Task: estimate the DFT (LDA) result for the (010) surface of ZnCdSb3I (Cc) (10.0 Å thin film).
Answer: electron affinity (EA) 4.59 eV

As measured, PbSe (Fm-3m) has an electron affinity of 4.2 eV.
Q: What does DFT-PBE give for the (110) surface of rock-salt PbSe (Fm-3m) (15.4 Å film)?
A: The electron affinity (EA) is 4.26 eV.

Task: estimate the HSE06@PBE result for the (110) surface of monoclinic AlGaO3 (11.6 Å thin film).
Answer: electron affinity (EA) 3.52 eV

Q: What does HSE06@PBE give for a sheet of PbF4 (I4/mmm) (2 layers)?
A: The electron affinity (EA) is 7.90 eV.